Task: estimate the r2SCAN result for an O atom (bonded to 1 In, 1 Ga and 2 Zn; 3.48 Å from the defect) at interstitial H (charge -1; as a hydroxyl; nearest metals Zn at 2.4 Å, Zn at 2.5 Å, Ga at 2.5 Å, Zn at 2.9 Å and Zn at 3.1 Å) in amorphous InGaZnO4 (cooled at 270 K/ps) (remark: such values missed their lab check; a learned potential made the glass; metals trap two of the electrons, and in HSE06 such forms are almost never as stable as charge +1).
Answer: C_Q(¹⁷O) -2.28 MHz and electric-field-gradient (EFG) asymmetry η 0.43